rev-vdW-DF2 gives Ni(CH2CHCH2)2 adsorbed on Al/Ni-terminated NiAl(110) precovered with 2.1 CH3CH(CH2)CH3 per nm² (0.94 nm² cell) a minimum Ni(ads)-Ni(surf) bond distance of 2.50 Å, a d(Ni_ads–Al_surf), shortest of 2.52 Å, a d(C_ads–Ni_surf), shortest of 2.13 Å, a d(C_ads–Al_surf), shortest of 2.27 Å, a longest intra-adsorbate Ni-C bond length of 2.21 Å and a r_max(C–C), adsorbate-internal bonds of 1.49 Å.